| formula | theory | shortest bond from adsorbate O to surface Ni [Å] | C-H bond length within the adsorbate [Å] | C-O bond length within the adsorbate [Å] |
|---|---|---|---|---|
| CH$_3$O/Ni(111) | rev-vdW-DF2 | 1.95 | 1.10 | 1.44 |